With r²SCAN+rVV10, we obtain for an α-In2Se3-type monolayer of Ga2S2Se (S-Ga-S-Ga-Se from the bottom) (fixed-lattice homogeneous reversal starting from fourfold metal below and sixfold above, s the path length over all atoms, polar form whose fourfold metal lies below) (remark: not checked against measurements) a relative energy at s = 4.28 Å of 29.5 meV per 5-atom cell.